Calculated properties

formula; space group; method; plasma energy [eV]; Fermi velocity vF (rms) [×10⁵ m/s]; ρλ [×10⁻¹⁶ Ω m²]; lowest Drude plasma frequency [eV]; maximum plasma energy ħω_p [eV]; ρ0λ along the best axis [×10⁻¹⁶ Ω m²]
Fe₂CoP; I4̄, no. 82; r2SCAN; 2.18; 1.78; 27.2; 1.84; 2.74; 19.0